Relaxed structures from a DFT study of S on W's site at the 1/2⟨111⟩ 71° mixed dislocation in W (Im-3m)

They can include metastable forms and reference structures, such as a clean host or a free molecule. Learned potentials proposed many of the starting structures, and made any amorphous part.

The defect in the dipole's cell (SW608), relaxed in PBEsol with the first 414 atoms held:
609
Lattice="37.532 0 -0.4553 1.2473 31.2353 0.4388 0 0 8.1959" pbc="T T T"
W 36.922 8.81 -0.157
W 33.022 10.916 -0.154
W 36.726 13.341 -0.213
W 33.29 2.059 -0.055
W 29.279 4.149 -0.1
W 21.42 4.219 -0.142
W 37.208 4.397 -0.07
W 25.363 6.362 -0.116
W 33.159 6.452 -0.11
W 17.566 6.561 -0.118
W 29.231 8.595 -0.12
W 21.526 8.669 -0.101
W 25.385 10.83 -0.106
W 17.797 11.057 -0.054
W 29.192 13.066 -0.135
W 21.614 13.177 -0.065
W 37.399 0.061 0.01
W 13.908 8.953 -0.039
W 6.756 9.249 0.12
W 10.371 11.446 0.058
W 6.653 13.708 0.131
W 2.994 11.273 0.212
W 3.523 6.744 0.343
W 3.838 2.419 0.469
W 7.911 0.322 0.568
W 7.907 4.784 0.565
W 15.943 0.062 0.672
W 11.978 2.424 0.666
W 35.546 11.012 0.735
W 35.432 15.554 0.689
W 31.907 4.207 0.823
W 16.131 4.413 0.751
W 27.957 6.356 0.797
W 20.171 6.474 0.792
W 35.771 6.537 0.798
W 12.288 6.76 0.789
W 24.091 8.611 0.802
W 31.803 8.641 0.783
W 16.423 8.842 0.838
W 27.934 10.818 0.79
W 20.313 10.959 0.836
W 24.13 13.098 0.822
W 31.718 13.124 0.751
W 35.968 2.169 0.872
W 12.826 11.303 0.92
W 16.62 13.393 0.892
W 16.709 17.959 0.935
W 9.076 9.259 1.008
W 9.16 13.718 0.997
W 12.926 15.843 0.955
W 9.161 18.182 1.005
W 5.337 20.39 1.029
W 12.977 20.359 0.983
W 1.452 22.523 1.033
W 9.16 22.655 1.008
W 13.052 24.835 1.013
W 5.264 24.85 1.003
W 1.271 26.945 0.972
W 9.16 27.111 1.008
W 5.193 29.272 0.968
W 13.122 29.267 1.047
W 5.451 11.428 1.072
W 1.678 13.475 1.123
W 5.385 15.907 1.051
W 1.591 18.018 1.079
W 1.912 8.925 1.174
W 2.36 4.516 1.311
W 6.277 6.861 1.318
W 2.561 0.18 1.399
W 6.558 2.53 1.437
W 37.383 29.07 1.386
W 10.575 0.283 1.526
W 37.806 20.226 1.523
W 37.581 24.701 1.46
W 14.682 2.297 1.61
W 10.719 4.663 1.593
W 34.229 13.221 1.635
W 37.92 15.684 1.569
W 18.784 4.309 1.671
W 34.549 4.293 1.742
W 22.768 6.404 1.702
W 30.556 6.389 1.712
W 14.949 6.658 1.708
W 26.66 8.584 1.707
W 18.968 8.748 1.732
W 34.368 8.715 1.682
W 30.483 10.849 1.685
W 22.843 10.88 1.731
W 26.659 13.057 1.709
W 11.452 9.096 1.848
W 15.3 11.17 1.795
W 19.111 13.28 1.779
W 15.421 15.735 1.838
W 7.911 11.514 1.931
W 11.654 13.638 1.864
W 7.902 15.95 1.929
W 11.69 18.141 1.892
W 15.507 20.279 1.878
W 7.886 20.421 1.924
W 4.017 22.598 1.932
W 11.729 22.629 1.912
W 7.863 24.883 1.917
W 3.912 27.032 1.891
W 11.777 27.084 1.933
W 7.839 29.327 1.903
W 4.376 9.074 2.019
W 4.16 13.613 1.998
W 4.102 18.114 1.963
W 15.78 29.173 1.978
W 0.517 11.131 2.072
W 0.861 6.637 2.158
W 35.952 31.177 2.249
W 5.245 0.282 2.342
W 1.129 2.289 2.257
W 5.096 4.655 2.27
W 9.261 2.533 2.429
W 13.256 0.18 2.469
W 17.369 2.176 2.541
W 9.531 6.867 2.54
W 36.726 13.341 2.519
W 32.94 15.429 2.542
W 36.627 17.897 2.471
W 29.279 4.149 2.632
W 21.42 4.219 2.59
W 13.451 4.529 2.555
W 25.363 6.362 2.616
W 33.159 6.452 2.622
W 17.566 6.561 2.614
W 29.231 8.595 2.612
W 21.526 8.669 2.631
W 36.922 8.81 2.575
W 25.385 10.83 2.626
W 33.022 10.916 2.578
W 29.192 13.066 2.597
W 37.399 0.061 2.742
W 33.29 2.059 2.677
W 37.208 4.397 2.662
W 13.908 8.953 2.693
W 17.797 11.057 2.678
W 21.614 13.177 2.667
W 14.137 13.515 2.74
W 17.91 15.619 2.723
W 10.371 11.446 2.79
W 10.42 15.925 2.807
W 14.206 18.062 2.78
W 6.628 18.173 2.849
W 10.435 20.409 2.82
W 6.588 22.644 2.835
W 14.294 22.57 2.815
W 2.66 24.786 2.824
W 10.456 24.877 2.831
W 6.541 27.09 2.815
W 2.529 29.18 2.769
W 10.478 29.326 2.844
W 6.756 9.249 2.852
W 2.994 11.273 2.944
W 6.653 13.708 2.863
W 2.88 15.809 2.904
W 2.798 20.323 2.869
W 14.401 27.02 2.856
W 3.523 6.744 3.075
W 3.838 2.419 3.201
W 7.911 0.322 3.3
W 7.907 4.784 3.297
W 15.943 0.062 3.404
W 11.978 2.424 3.398
W 35.432 15.554 3.421
W 16.131 4.413 3.483
W 27.957 6.356 3.529
W 20.171 6.474 3.524
W 35.771 6.537 3.53
W 12.288 6.76 3.521
W 24.091 8.611 3.534
W 31.803 8.641 3.515
W 27.934 10.818 3.522
W 35.546 11.012 3.467
W 31.718 13.124 3.483
W 35.968 2.169 3.604
W 31.907 4.207 3.555
W 16.423 8.842 3.57
W 20.313 10.959 3.568
W 24.13 13.098 3.554
W 16.62 13.393 3.624
W 9.076 9.259 3.741
W 12.826 11.303 3.652
W 9.16 13.718 3.729
W 12.926 15.843 3.687
W 16.709 17.959 3.667
W 9.161 18.182 3.737
W 12.977 20.359 3.715
W 9.16 22.655 3.74
W 13.052 24.835 3.745
W 5.264 24.85 3.735
W 1.271 26.945 3.704
W 9.16 27.111 3.74
W 5.193 29.272 3.7
W 5.451 11.428 3.804
W 5.385 15.907 3.783
W 1.591 18.018 3.811
W 5.337 20.39 3.761
W 1.452 22.523 3.765
W 13.122 29.267 3.779
W 1.912 8.925 3.906
W 1.678 13.475 3.855
W 2.36 4.516 4.043
W 6.277 6.861 4.05
W 2.561 0.18 4.131
W 37.383 29.07 4.118
W 6.558 2.53 4.169
W 37.581 24.701 4.192
W 10.576 0.283 4.258
W 14.682 2.297 4.342
W 10.719 4.663 4.325
W 37.92 15.684 4.301
W 37.806 20.226 4.255
W 18.784 4.309 4.403
W 22.768 6.404 4.434
W 30.556 6.389 4.444
W 14.949 6.658 4.44
W 26.66 8.584 4.439
W 34.368 8.715 4.414
W 30.483 10.849 4.417
W 26.659 13.057 4.441
W 34.229 13.221 4.367
W 34.549 4.293 4.474
W 18.968 8.748 4.464
W 22.843 10.88 4.463
W 15.3 11.17 4.526
W 19.111 13.28 4.511
W 11.452 9.096 4.58
W 11.655 13.638 4.596
W 15.421 15.735 4.57
W 11.69 18.141 4.624
W 15.507 20.279 4.61
W 11.729 22.629 4.644
W 7.863 24.883 4.649
W 3.912 27.032 4.623
W 7.839 29.327 4.635
W 7.911 11.514 4.663
W 4.16 13.613 4.73
W 7.902 15.95 4.661
W 4.102 18.114 4.695
W 7.886 20.421 4.656
W 4.017 22.598 4.664
W 11.777 27.084 4.665
W 15.78 29.173 4.71
W 4.376 9.074 4.751
W 0.517 11.131 4.804
W 0.861 6.637 4.89
W 1.129 2.289 4.989
W 5.096 4.655 5.002
W 35.952 31.177 4.981
W 5.245 0.282 5.074
W 13.256 0.18 5.201
W 9.261 2.533 5.161
W 36.627 17.897 5.203
W 17.369 2.176 5.273
W 21.42 4.219 5.322
W 13.451 4.529 5.287
W 25.363 6.362 5.348
W 17.566 6.561 5.346
W 9.53 6.866 5.272
W 29.231 8.595 5.344
W 36.922 8.81 5.307
W 33.022 10.916 5.31
W 29.192 13.066 5.329
W 36.726 13.341 5.251
W 32.94 15.429 5.274
W 33.29 2.059 5.409
W 29.279 4.149 5.364
W 37.207 4.397 5.394
W 33.159 6.452 5.354
W 21.526 8.669 5.363
W 13.908 8.953 5.425
W 25.385 10.83 5.358
W 17.797 11.057 5.41
W 21.614 13.177 5.399
W 37.399 0.061 5.474
W 10.371 11.446 5.522
W 14.137 13.515 5.472
W 17.91 15.619 5.455
W 10.42 15.925 5.539
W 14.206 18.062 5.511
W 14.294 22.57 5.547
W 6.541 27.09 5.547
W 2.529 29.18 5.501
W 6.756 9.249 5.584
W 6.653 13.708 5.595
W 2.88 15.809 5.636
W 6.628 18.173 5.581
W 2.798 20.323 5.601
W 10.435 20.409 5.552
W 6.588 22.644 5.567
W 2.66 24.786 5.556
W 10.456 24.877 5.563
W 14.401 27.02 5.588
W 10.478 29.326 5.576
W 2.994 11.273 5.676
W 3.523 6.744 5.807
W 3.838 2.419 5.933
W 7.911 0.322 6.032
W 7.907 4.784 6.029
W 15.943 0.062 6.136
W 11.978 2.424 6.13
W 16.131 4.413 6.215
W 31.803 8.641 6.246
W 35.546 11.012 6.199
W 31.718 13.124 6.215
W 35.432 15.554 6.153
W 35.968 2.169 6.336
W 31.907 4.207 6.287
W 27.957 6.356 6.261
W 20.171 6.474 6.256
W 35.771 6.537 6.262
W 12.288 6.76 6.253
W 24.091 8.611 6.266
W 16.423 8.842 6.302
W 27.934 10.818 6.254
W 20.313 10.959 6.3
W 24.13 13.098 6.286
W 12.826 11.303 6.384
W 16.62 13.393 6.356
W 12.926 15.843 6.419
W 16.709 17.959 6.399
W 12.977 20.359 6.447
W 1.271 26.945 6.436
W 5.193 29.272 6.432
W 9.076 9.26 6.472
W 5.451 11.428 6.536
W 9.16 13.718 6.46
W 5.385 15.907 6.515
W 1.591 18.018 6.543
W 9.161 18.182 6.469
W 5.337 20.39 6.493
W 1.452 22.523 6.497
W 9.16 22.655 6.472
W 13.052 24.835 6.477
W 5.264 24.85 6.467
W 9.16 27.111 6.472
W 13.122 29.267 6.511
W 1.912 8.925 6.638
W 1.678 13.475 6.587
W 2.36 4.516 6.775
W 6.277 6.861 6.782
W 2.561 0.18 6.863
W 6.558 2.53 6.901
W 37.581 24.701 6.924
W 37.383 29.07 6.85
W 10.575 0.283 6.99
W 37.92 15.684 7.033
W 37.806 20.226 6.987
W 14.682 2.297 7.074
W 18.784 4.309 7.135
W 10.719 4.663 7.057
W 34.368 8.715 7.146
W 30.483 10.849 7.149
W 34.229 13.221 7.099
W 34.549 4.293 7.206
W 22.768 6.404 7.166
W 30.556 6.389 7.176
W 14.949 6.658 7.172
W 26.66 8.584 7.171
W 18.968 8.748 7.196
W 22.843 10.88 7.195
W 26.659 13.057 7.173
W 19.111 13.28 7.243
W 11.452 9.096 7.312
W 15.3 11.17 7.259
W 11.654 13.638 7.328
W 15.421 15.735 7.302
W 15.507 20.279 7.342
W 7.911 11.514 7.395
W 7.902 15.95 7.393
W 4.102 18.114 7.427
W 11.69 18.141 7.356
W 7.886 20.421 7.388
W 4.017 22.598 7.396
W 11.729 22.629 7.376
W 7.863 24.883 7.381
W 3.912 27.032 7.355
W 11.777 27.084 7.397
W 15.78 29.173 7.442
W 7.839 29.327 7.367
W 4.376 9.074 7.483
W 0.517 11.131 7.536
W 4.16 13.613 7.462
W 0.861 6.637 7.622
W 1.129 2.289 7.721
W 5.096 4.655 7.734
W 35.952 31.177 7.713
W 5.245 0.282 7.806
W 13.256 0.18 7.933
W 9.261 2.532 7.893
W 36.627 17.897 7.935
W 17.369 2.176 8.005
W 13.451 4.529 8.019
W 9.531 6.866 8.004
W 32.94 15.429 8.006
W 14.137 13.515 8.204
W 17.91 15.619 8.187
W 14.206 18.062 8.244
W 2.529 29.18 8.234
W 10.42 15.925 8.271
W 6.628 18.173 8.313
W 2.798 20.323 8.333
W 10.435 20.409 8.284
W 6.588 22.644 8.299
W 14.294 22.57 8.279
W 2.66 24.786 8.288
W 10.456 24.877 8.295
W 14.401 27.02 8.32
W 6.541 27.09 8.279
W 10.478 29.326 8.308
W 2.88 15.809 8.368
W 25.342 1.904 -0.127
W 22.379 26.687 0.162
W 22.574 31.045 0.248
W 26.577 28.667 0.296
W 30.578 30.96 0.376
W 30.756 26.596 0.46
W 34.697 28.955 0.458
W 35.301 20.107 0.64
W 34.97 24.601 0.556
W 20.044 2.061 0.737
W 31.655 17.633 0.714
W 31.438 22.172 0.679
W 27.978 1.91 0.813
W 24.043 4.151 0.782
W 27.918 15.296 0.784
W 24.166 17.603 0.845
W 27.892 19.76 0.781
W 20.4 15.5 0.875
W 20.509 20.059 0.919
W 24.321 22.112 0.873
W 16.847 22.491 0.981
W 20.856 24.572 1.007
W 17.037 26.931 1.043
W 25.161 26.465 1.11
W 21.148 28.93 1.104
W 25.254 30.936 1.191
W 29.28 28.709 1.282
W 33.262 31.064 1.317
W 29.609 24.376 1.425
W 33.479 26.728 1.407
W 33.908 22.313 1.534
W 34.139 17.764 1.59
W 30.36 19.822 1.638
W 22.701 1.962 1.668
W 30.627 1.969 1.747
W 26.659 4.126 1.707
W 30.433 15.338 1.662
W 26.659 17.535 1.712
W 26.72 22.05 1.69
W 22.897 15.395 1.757
W 19.198 17.841 1.821
W 22.986 19.932 1.787
W 19.384 22.391 1.874
W 15.648 24.766 1.922
W 23.473 24.44 1.951
W 19.689 26.824 1.964
W 19.884 31.173 2.043
W 23.858 28.789 2.051
W 27.999 26.474 2.217
W 27.912 30.908 2.151
W 36.149 26.843 2.331
W 31.995 28.83 2.251
W 36.431 22.426 2.414
W 32.318 24.497 2.372
W 32.819 19.969 2.497
W 25.342 1.906 2.605
W 25.402 15.318 2.637
W 29.161 17.546 2.579
W 25.442 19.804 2.648
W 29.044 22.015 2.584
W 21.681 17.716 2.703
W 18.017 20.179 2.767
W 21.883 22.269 2.758
W 18.249 24.678 2.831
W 26.306 24.386 2.882
W 22.375 26.696 2.891
W 18.455 29.062 2.905
W 26.567 28.687 3.025
W 22.575 31.044 2.977
W 30.577 30.959 3.107
W 30.768 26.594 3.192
W 34.698 28.954 3.191
W 34.97 24.601 3.288
W 31.655 17.632 3.447
W 35.302 20.106 3.372
W 31.436 22.172 3.411
W 27.98 1.91 3.545
W 20.044 2.06 3.469
W 24.043 4.151 3.514
W 27.918 15.297 3.516
W 27.895 19.754 3.505
W 20.4 15.501 3.607
W 24.166 17.605 3.578
W 20.512 20.06 3.649
W 24.344 22.138 3.585
W 16.847 22.491 3.714
W 20.857 24.574 3.74
W 25.102 26.555 3.838
W 17.037 26.931 3.775
W 21.148 28.934 3.838
W 25.25 30.941 3.925
W 29.281 28.709 4.021
W 29.618 24.379 4.148
W 33.475 26.728 4.139
W 33.262 31.064 4.05
W 34.139 17.764 4.322
W 33.909 22.313 4.265
W 22.701 1.962 4.4
W 26.659 4.126 4.439
W 30.433 15.337 4.394
W 26.661 17.533 4.447
W 30.357 19.826 4.37
W 26.716 21.978 4.436
W 30.626 1.969 4.48
W 22.896 15.393 4.489
W 22.983 19.923 4.517
W 19.198 17.841 4.553
W 19.38 22.393 4.607
W 23.51 24.464 4.67
W 15.648 24.767 4.655
W 19.692 26.822 4.696
W 23.857 28.788 4.788
W 19.884 31.172 4.775
W 27.97 26.453 4.911
W 27.912 30.907 4.883
W 31.995 28.829 4.985
W 36.431 22.426 5.147
W 32.33 24.494 5.101
W 36.15 26.843 5.062
W 32.82 19.968 5.229
W 25.342 1.905 5.337
W 29.16 17.548 5.312
W 29.042 22.018 5.322
W 25.403 15.318 5.369
W 21.681 17.714 5.435
W 25.442 19.804 5.388
W 18.018 20.179 5.499
W 21.884 22.269 5.478
W 26.299 24.365 5.549
W 18.248 24.678 5.564
W 22.37 26.698 5.628
W 18.455 29.061 5.637
W 22.575 31.045 5.712
W 26.577 28.687 5.76
W 30.577 30.959 5.841
W 30.753 26.592 5.925
W 34.697 28.955 5.922
W 34.97 24.601 6.02
W 35.302 20.106 6.104
W 31.442 22.164 6.14
W 20.044 2.06 6.201
W 24.043 4.151 6.246
W 27.918 15.296 6.248
W 31.654 17.633 6.178
W 27.979 1.909 6.277
W 20.4 15.501 6.339
W 24.166 17.601 6.309
W 27.889 19.766 6.251
W 24.312 22.101 6.306
W 20.509 20.057 6.38
W 16.847 22.491 6.446
W 20.873 24.573 6.472
W 17.037 26.932 6.507
W 25.108 26.557 6.557
W 21.148 28.933 6.57
W 25.252 30.94 6.658
W 29.28 28.708 6.752
W 33.262 31.064 6.782
W 29.678 24.343 6.892
W 33.477 26.728 6.87
W 33.91 22.312 6.997
W 22.702 1.962 7.133
W 30.433 15.338 7.126
W 34.139 17.764 7.054
W 30.357 19.824 7.1
W 30.626 1.969 7.212
W 26.659 4.126 7.171
W 22.896 15.394 7.221
W 26.659 17.537 7.179
W 26.671 22.134 7.201
W 19.198 17.84 7.285
W 22.978 19.915 7.253
W 19.384 22.391 7.338
W 23.525 24.443 7.399
W 15.648 24.766 7.387
W 19.692 26.823 7.427
W 23.863 28.784 7.525
W 19.884 31.173 7.508
W 27.911 30.903 7.617
W 27.957 26.393 7.655
W 31.994 28.827 7.716
W 32.329 24.494 7.838
W 36.151 26.843 7.795
W 36.432 22.426 7.879
W 29.16 17.547 8.043
W 32.819 19.969 7.962
W 29.047 21.989 8.039
S 26.302 24.64 8.039
W 25.403 15.319 8.101
W 25.446 19.82 8.106
W 21.682 17.716 8.169
W 18.018 20.179 8.231
W 21.887 22.271 8.212
W 18.251 24.678 8.293
W 18.456 29.062 8.37
